orthorhombic WNiCu (Cmmm); r2SCAN; density of states within about 0.2 eV of the Fermi level: 0.847 states/eV per atom